First-principles data

When the NH$_3$* + I* -> NH$_2$* + HI* step on the Al-terminated Al$_3$Ta(110) slab is calculated with harmonic transition-state theory on optB88-vdW//rev-vdW-DF2 (remark: the same calculation in rev-vdW-DF2 missed its lab check on barriers; a lower minimum lies just before the saddle), the log10 of the forward rate constant in s⁻¹ at 200 °C, per site at unit coverages is -1.5, the log10 of the forward rate constant in s⁻¹ at 300 °C, per site at unit coverages is 0.8 and the log10 of the forward rate constant in s⁻¹ at 400 °C, per site at unit coverages is 2.5.

When P21/c HfO$_2$ with 6.25% of the cations replaced by Ca, charge-balanced by O vacancies at 3.12% site concentration (stress-free, one quasi-random Hf30Ca2O62 cell) is calculated with PBEsol (remark: not checked against measurements), the ΔE relative to the polar Pca2_1 phase is -42.9 meV per formula unit.

We ran RPBE on Mo solute atom at the [1$\bar{1}$0]-axis Σ11 symmetric tilt CSL boundary on the (113) plane of fcc Cu (one solute atom per 0.85 nm²) (remark: only its sign in r2SCAN was checked against measurements) and found that its change in ideal work of separation per segregant atom, Rice-Wang thermodynamic model, segregant at its most favourable site on either fracture surface (negative if embrittling) is -0.08 eV.

When an isolated Rh adatom on H-covered Si(111) (H bound 1:1 to the top-layer Si atoms) is calculated with PBEsol (remark: the same calculation in r2SCAN+rVV10 missed its lab check on barriers; it lies within the top layers, so is no ordinary adatom), the ΔE$_{hop}$, easy direction is 1.227 eV.

We ran PBE0-D3(BJ) on gaseous Cu(nacnac)(PF3) (nacnac: N,N'-dimethyl-2,4-pentanediiminato) and found that its d(Cu-N), centre to ligand is 1.908 Å, its d(Cu-P), centre to ligand is 2.062 Å, its IAO partial charge of the central Cu atom is 0.70 e and its Bader partial charge on the Cu centre is 0.55 e.

We ran LAK on r²SCAN geometries on an O atom (bonded to 2 In and 1 Ga; 3.17 Å from the defect) at interstitial H (charge +1; as a hydroxyl; nearest metals Ga at 2.4 Å, Ga at 2.4 Å, In at 2.9 Å, In at 3.1 Å and Ga at 3.1 Å) in amorphous 2:2:1 indium-gallium-zinc oxide (remark: such values missed their lab check; a learned potential made the glass) and found that its ¹⁷O NMR quadrupolar coupling parameter C_Q is -3.62 MHz.

When the reaction Si(OH)$_3$-SiH$_3$ + NH$_2$O⁻ (Si-Si cleavage, aqueous, Si cluster model) (3 further explicit waters, etchant at 1 mol/L, associative path) is calculated with ωB97M-V/C-PCM//B3LYP-D4 (remark: this method missed its lab check; the change with temperature is unreliable; B3LYP-D4 and ωB97M-V disagree, so the saddle may be misplaced), the log10 of the reaction rate per bond in 1/s from the Eyring equation at 80 °C with 1 M etchant is 6.4.

We ran ωB97M-V//ωB97X-D3(BJ) on the dissociative (e,2e) reaction of gas-phase BrO$_2$ leading to neutral BrO and the O⁺ ion (remark: not checked against measurements) and found that its 0 K thermochemical threshold energy is 15.69 eV.

We ran r²SCAN ΔSCF on r²SCAN+rVV10 geometries on a surface Hf atom (bonded to 6 O, and to O of the adsorbate; 1.8 Å below the adsorbate-free surface's top heavy atom; one of 2 alike) beside the adsorbed product of the step OH* + MeSO3H → O3SMe* + H2O on hydroxylated monoclinic HfO$_2$ ($\bar{1}$11) facet with 2.3 terminal OH and 2.3 μ-OH groups per nm² (coverage 0.76 per nm²) (remark: its lab check passed, but had no case like this; its calibration, in a metal, may not carry over; the product may have lower forms; less sure for a transition metal in a compound) and found that its hafnium 4f7/2 ionisation energy referred to the adsorbate-free surface's vacuum level after calibration against a single measured line is 21.47 eV.

We ran HSE06 on N at the O position (N$_\text{O}$) in hafnon (hafnium silicate) (in its lowest form at each charge) (remark: not checked against measurements) and found that its relaxation volume of the defect with charge 0 is 2.6 Å³.

We ran ωB97M-V/SMD//B3LYP-D4 with 12 explicit outer waters and a learned potential's vibrations on the aqueous conversion of [Fe(C7H3NO4)(H2O)3]⁺ (octahedral, sextet, ligand bound by 2 carboxyl O and 1 ring N) to [Fe(C7H3NO4)(H2O)4]⁺ (pentagonal bipyramidal, sextet, ligand bound by 2 carboxyl O and 1 ring N) (balanced by liquid water; ligand, in any protonation state: dipicolinate) (remark: not checked against measurements; unsure by about 10 kJ/mol; a structure keeps a stray imaginary mode) and found that its Gibbs energy change under standard-state conditions at 25 °C is 9.0 kJ/mol.

We ran HISS on O vacancy with added F near the amorphous Al$_2$O$_3$/amorphous InGaZn$_4$O$_7$ interface (2.2 Å into the amorphous InGaZn4O7 from interface 1) (remark: one site in one model; a lower structure may be missing; not checked against measurements) and found that its reaction energy for defect passivation using F$_2$ molecules as source or sink of atoms, Fermi level at the middle of the amorphous InGaZn$_4$O$_7$ band gap (exothermic negative) is -4.54 eV and its ΔE of the reaction defect + HF → passivated defect + 1/2 H$_2$ at E$_F$ = midgap of amorphous InGaZn$_4$O$_7$ (ΔE < 0 exothermic) is -1.50 eV.

We ran r²SCAN+rVV10 on P42/nmc-phase ZrO$_2$ with 4.69% O-site vacancies left uncompensated (stress-free, Zr32O61 cell) and found that its cell volume normalised by the number of cation sites is 33.36 Å³.

We ran PBE0-D3(BJ) on gaseous GeMe3(iPr-amd) (iPr-amd: N,N'-diisopropylacetamidinato) and found that its molecular dipole is 1.89 D, its energy of the highest-lying occupied molecular orbital is -5.85 eV, its computed ε$_{LUMO}$ − ε$_{HOMO}$ is 5.56 eV, its zero-point energy (ZPE) is 933.1 kJ/mol, its standard molar entropy S°_m(298 K) is 609 J/(mol K) and its ω of the strongest IR band (harmonic) is 1696 cm-1.

When the oxidative addition step Rh(acac)(CO) (g) + H$_2$O (g) → RhH(acac)(OH)(CO) (g) (acac: acetylacetonate) is calculated with r²SCAN-D4//ωB97X-D3(BJ) (remark: the same calculation in ωB97M-V missed its lab check on activation energies), the singlet TS enthalpy relative to isolated reactants (T = 298 K) is -21.7 kJ/mol.

We ran r²SCAN+rVV10 on Ba-substituted polar orthorhombic Hf$_{0.5}$Zr$_{0.5}$O$_2$ with Ba on 3.12% of cation sites and 1.56% of the O sites vacant to compensate it ((001) film at -3% biaxial strain, one quasi-random Zr16Hf15BaO63 cell, single domain, axis 1 the long one and 3 along the polarization as counted from fluorite) and found that its clamped-ion elastic stiffness constant c33 is 443 GPa.

When a shorted capacitor of polar (Pca21) Hf0.5Zr0.5O2 (111) between Ru(0001) electrodes (6 cation planes thick, ordered alloy, hcp Ru strained to fit the film, abrupt single-domain model, polarization counted from cubic fluorite, with 1/4 O added for each outermost cation at its top interface, polarized away from the top interface) is calculated with RPBE on r²SCAN+rVV10 geometries (remark: not checked against measurements), the through-thickness electric field in the film (positive along P, negative against it) is 0.9 MV/cm.

When KNb$_4$O$_5$F (P4/mmm) (r2SCAN structure) is calculated with r²SCAN + Boltzmann transport with a constant relaxation time (remark: this method missed its lab check on Hall coefficients for a constant mean free path; a component's sign depends on the scattering that is assumed; so anisotropic that a polycrystal's value can lie far from the mean), the weak-field ordinary Hall coefficient at 295 K with the magnetic field along the a axis is -8.46 ×10⁻¹⁰ m³/C, the low-field ordinary R$_H$ (295 K, H ∥ c) is 4.07 ×10⁻¹⁰ m³/C and the orientationally averaged weak-field ordinary Hall coefficient at 295 K is -4.29 ×10⁻¹⁰ m³/C.

When a slab model of the orthorhombic Pca21 Hf$_{0.5}$Zr$_{0.5}$O$_2$ (111) surface (free-standing, 5 cation layers) (polar axis c, Hf and Zr in alternate planes, with 2 × (F⁻ added on the positive face and O replaced by F on the negative face) per 45 Å² cell) is calculated with r²SCAN+rVV10 (remark: the same calculation in HSE06 missed its lab check; it may have no barrier to the lower form; only metastable; the k-mesh can miss a band edge), the bulk-based ionization potential (IP) of the positive polar face is 6.72 eV and the IP (bulk VBM, P⁻ surface) is 6.59 eV.

We ran scalar-relativistic PBE0 on an isolated pair of neutral Al and Bi atoms (lowest electronic state found, relative to the separate atoms) (remark: not checked against measurements; lacks spin-orbit coupling, which matters here) and found that its interaction potential at an internuclear distance of 1.6 Å is 11.40 eV, its interaction potential at an internuclear distance of 1.8 Å is 4.220 eV, its interaction potential at an internuclear distance of 2 Å is 0.866 eV, its interaction potential at an internuclear distance of 2.2 Å is -0.771 eV and its interaction potential at an internuclear distance of 2.4 Å is -1.520 eV.

When gaseous SiH3OO (name: silylperoxyl radical) is calculated with ωB97M-V without VV10//ωB97X-D3(BJ) (remark: not checked against measurements), the average static electronic dipole polarizability is 5.46 Å³.

We ran r²SCAN-D4/SMD//B3LYP-D4 on the aqueous reaction H3PO4 + Sn(OH)3(OIn(OH)2(H2O)) → Sn(OH)3(OP(O)(OH)2) + In(OH)3(H2O) (undissociated molecules at 1 mol/L in pure water, no explicit solvent) (remark: checked against only a few measurements) and found that its ΔG$_{rxn}$ at 25 °C is -1.7 kJ/mol.

We ran r2SCAN on the B-O pair (B$_\text{C}$–O$_\text{C}$) in 4H-silicon carbide (4H polytype, charge -1, C1 symmetry, atom: the defect's O, with 2 Si as neighbours) and found that its bond angle θ(Si-O-Si) is 143 deg.

When Ge-N cleavage by aqueous HF$_2$⁻ etchant on surface-oxidized Ge nitride (surface cluster model Ge(OH)$_3$-NH$_2$) (3 further explicit waters, etchant at 1 mol/L, an alternative to the lowest path found, associative path) is calculated with ωB97M-V/SMD//B3LYP-D4 (remark: this method missed its lab check), the Gibbs free energy barrier at 25 °C (largest rise from the reactants or any preceding minimum) is 33.4 kJ/mol.